At the r²SCAN on HSE06 geometries level, the complex formed by an interstitial H atom and a substitutional Zr impurity at the Al site in α-Al₂O₃ (space group R3̄c) (charge state -1, total spin 1/2, approximate point group C1) shows a net unpaired spin on all aluminum atoms combined of 0.04 electrons, a net unpaired spin on all hydrogen atoms combined of 0.05 electrons, a net unpaired spin on all oxygen atoms combined of 0.26 electrons and a net unpaired spin on all zirconium atoms combined of 0.65 electrons.
According to r²SCAN on HSE06 geometries, the complex formed by a substitutional Zr impurity at the Al site and a substitutional Y impurity at the Al site in wurtzite AlN (0 charge state, S = 1/2, symmetry close to Cs) has a net unpaired spin on all aluminum atoms combined of 0.13 electrons, a net unpaired spin on all nitrogen atoms combined of 0.26 electrons, a net unpaired spin on all yttrium atoms combined of 0.10 electrons and a net unpaired spin on all zirconium atoms combined of 0.52 electrons.